Calculated properties

Lu2O3 (lutetium sesquioxide) [C2/m, No. 12] was studied in r2SCAN, where its mean radius of the first coordination shell around the lutetium site equals 2.229 Å.